Calculated properties

## InZn₃Ag₄ (Immm, #71)
DFT-r2SCAN results
width of the hyperbolic frequency range: 0.00 eV
mean imaginary part of the interband dielectric function from 800 to 2500 nm: 41

## ZnCuSe₂ (R3m, #160)
DFT-r2SCAN results
width of the hyperbolic frequency range: 0.00 eV
mean imaginary part of the interband dielectric function from 800 to 2500 nm: 12

## CuIrSrSi₂ (I4̄m2, #119)
DFT-r2SCAN results
width of the hyperbolic frequency range: 0.00 eV
mean imaginary part of the interband dielectric function from 800 to 2500 nm: 29

## Cu18Ga (R-3)
DFT-r2SCAN results
width of the hyperbolic frequency range: 0.00 eV
mean imaginary part of the interband dielectric function from 800 to 2500 nm: 11

## MgY₄La (P4/mmm, #123)
DFT-r2SCAN results
width of the hyperbolic frequency range: 0.00 eV
mean imaginary part of the interband dielectric function from 800 to 2500 nm: 29

## Y₆Sb₃As₂Te (C2/m, #12)
r2SCAN+rVV10 results
width of the hyperbolic frequency range: 0.00 eV
mean imaginary part of the interband dielectric function from 800 to 2500 nm: 2.8

## Sn₂In (C2/m, #12)
DFT-r2SCAN results
width of the hyperbolic frequency range: 0.00 eV
mean imaginary part of the interband dielectric function from 800 to 2500 nm: 59

## AlZr₆Hf (P4/mmm, #123)
DFT-r2SCAN results
width of the hyperbolic frequency range: 0.00 eV
mean imaginary part of the interband dielectric function from 800 to 2500 nm: 54

## PdRh₄Ca₂As₃ (P4̄m2, #115)
DFT-r2SCAN results
width of the hyperbolic frequency range: 0.00 eV
mean imaginary part of the interband dielectric function from 800 to 2500 nm: 33

## In₄ZnCa₅ (P4/mmm, #123)
DFT-r2SCAN results
width of the hyperbolic frequency range: 0.00 eV
mean imaginary part of the interband dielectric function from 800 to 2500 nm: 15

## Zn₄Ag₃MgLa₂ (P4̄m2, #115)
DFT-r2SCAN results
width of the hyperbolic frequency range: 0.00 eV
mean imaginary part of the interband dielectric function from 800 to 2500 nm: 36

## Nb₅TaHf₂ (I4/mmm, #139)
DFT-r2SCAN results
width of the hyperbolic frequency range: 0.00 eV
mean imaginary part of the interband dielectric function from 800 to 2500 nm: 36

## Sc₂La₂O (P4/mmm, #123)
DFT-r2SCAN results
width of the hyperbolic frequency range: 0.00 eV
mean imaginary part of the interband dielectric function from 800 to 2500 nm: 33

## In₅Ca (Cmmm, #65)
DFT-r2SCAN results
width of the hyperbolic frequency range: 0.00 eV
mean imaginary part of the interband dielectric function from 800 to 2500 nm: 77

## Mo₅Ta₃ (Immm, #71)
DFT-r2SCAN results
width of the hyperbolic frequency range: 0.00 eV
mean imaginary part of the interband dielectric function from 800 to 2500 nm: 37

## Zn₃MgY (Cmcm, #63)
DFT-r2SCAN results
width of the hyperbolic frequency range: 0.00 eV
mean imaginary part of the interband dielectric function from 800 to 2500 nm: 51

## Pt₉Sc₂Ba (R3̄m, #166)
DFT-r2SCAN results
width of the hyperbolic frequency range: 0.00 eV
mean imaginary part of the interband dielectric function from 800 to 2500 nm: 48

## SnAsN (P21/c)
r2SCAN+rVV10 results
width of the hyperbolic frequency range: 1.18 eV
mean imaginary part of the interband dielectric function from 800 to 2500 nm: 1.6

## La6ScZn5 (Cmmm)
DFT-r2SCAN results
width of the hyperbolic frequency range: 0.00 eV
mean imaginary part of the interband dielectric function from 800 to 2500 nm: 45

## RuYSb₂ (P4/nmm, #129)
DFT-r2SCAN results
width of the hyperbolic frequency range: 0.00 eV
mean imaginary part of the interband dielectric function from 800 to 2500 nm: 42

## CuCo (R3̄m, #166)
DFT-r2SCAN results
width of the hyperbolic frequency range: 0.00 eV
mean imaginary part of the interband dielectric function from 800 to 2500 nm: 56

## AuZrMg (P6̄2m, #189)
DFT-r2SCAN results
width of the hyperbolic frequency range: 0.00 eV
mean imaginary part of the interband dielectric function from 800 to 2500 nm: 37

## Zn₂AgMg₈ (Immm, #71)
DFT-r2SCAN results
width of the hyperbolic frequency range: 0.00 eV
mean imaginary part of the interband dielectric function from 800 to 2500 nm: 47

## AgLi₄Ge (Cmcm, #63)
DFT-r2SCAN results
width of the hyperbolic frequency range: 0.18 eV
mean imaginary part of the interband dielectric function from 800 to 2500 nm: 23

## AlGaPt₂Ca (I4̄m2, #119)
DFT-r2SCAN results
width of the hyperbolic frequency range: 0.00 eV
mean imaginary part of the interband dielectric function from 800 to 2500 nm: 35

## Au₄AgCa₂Si₃ (P4̄m2, #115)
DFT-r2SCAN results
width of the hyperbolic frequency range: 0.00 eV
mean imaginary part of the interband dielectric function from 800 to 2500 nm: 26

## Y₆PN₂S₂ (C2/m, #12)
DFT-r2SCAN results
width of the hyperbolic frequency range: 0.00 eV
mean imaginary part of the interband dielectric function from 800 to 2500 nm: 17

## NiFe₄ (Fmmm, #69)
DFT-r2SCAN results
width of the hyperbolic frequency range: 0.00 eV
mean imaginary part of the interband dielectric function from 800 to 2500 nm: 21

## NbZr₂HfO (P4/mmm, #123)
DFT-r2SCAN results
width of the hyperbolic frequency range: 0.00 eV
mean imaginary part of the interband dielectric function from 800 to 2500 nm: 42

## Ga₅CuPtBa (Imm2, #44)
DFT-r2SCAN results
width of the hyperbolic frequency range: 0.00 eV
mean imaginary part of the interband dielectric function from 800 to 2500 nm: 44

## In₄PdMg₅ (P4/mmm, #123)
DFT-r2SCAN results
width of the hyperbolic frequency range: 0.00 eV
mean imaginary part of the interband dielectric function from 800 to 2500 nm: 48

## AuPd₃Ca (Imma, #74)
DFT-r2SCAN results
width of the hyperbolic frequency range: 0.00 eV
mean imaginary part of the interband dielectric function from 800 to 2500 nm: 27